transition-state theory on rev-vdW-DF2//r²SCAN+rVV10 gives bis(ethylcyclopentadienyl)ruthenium adsorbed on a full inhibitor layer of aniline (bound by aniline → C6H6N* + H*; 1.7 per nm²) on pristine amorphous HfO2 (1.19 nm² periodic slab, gas held at 10 Pa) (remark: not checked against measurements; crowded by its periodic images; one patch of a glass that a learned potential made; with estimated vibrations) a log10 θ_eq of the intact molecule at 250 °C, neglecting reactions of -7.2.
transition-state theory on rev-vdW-DF2//r²SCAN+rVV10 gives bis(ethylcyclopentadienyl)manganese adsorbed on clean Ru(0001) surface (1.01 nm² periodic slab, gas held at 10 Pa) (remark: this method missed its lab check on desorption; crowded by its periodic images; the adsorbed molecule has a nearly broken bond; the gas's spin state is unsure) a log10 θ_eq of the intact molecule at 250 °C, neglecting reactions of 0.0.
transition-state theory on optB88-vdW//r²SCAN+rVV10 predicts that MoCl5 adsorbed on a full inhibitor layer of iodoethane (bound by EtI → C2H5* + I*; 1.7 per nm²), less one molecule per cell, on clean TiN(100) surface (1.78 nm² periodic slab, gas held at 10 Pa) (remark: not checked against measurements; its electronic state is in doubt; the inhibitors move aside, over an unknown barrier; with estimated vibrations) has a log10 θ_eq of the intact molecule at 400 °C, neglecting reactions of 0.0.
transition-state theory on rev-vdW-DF2//r²SCAN+rVV10 predicts that bis(ethylcyclopentadienyl)ruthenium adsorbed on a full inhibitor layer of aniline (bound by aniline → C6H6N* + ½ H2; 3.9 per nm²) on clean Cu(100) surface (1.01 nm² periodic slab, gas held at 10 Pa) (remark: not checked against measurements; crowded by its periodic images; with estimated vibrations) has a log10 θ_eq of the intact molecule at 250 °C, neglecting reactions of -7.7.
transition-state theory on r²SCAN+rVV10 gives HfCl4 adsorbed on a full inhibitor layer of octylphosphonic acid (bound by OctPO3H2 + OH* → PC8H18O3* + H2O; 4.1 per nm²) on a-SiO2 (4.1 OH/nm²) (1.45 nm² periodic slab, gas held at 10 Pa) (remark: not checked against measurements; one patch of a glass that a learned potential made; the slab has a lower form; with estimated vibrations) a log10 θ_eq of the intact molecule at 250 °C, neglecting reactions of -8.8.
transition-state theory on r²SCAN+rVV10 gives tris(acetylacetonato)ruthenium adsorbed on clean W(110) surface (1.48 nm² periodic slab, gas held at 10 Pa) (remark: crowded by its periodic images; the adsorbed molecule has a nearly broken bond) a log10 θ_eq of the intact molecule at 250 °C, neglecting reactions of 0.0.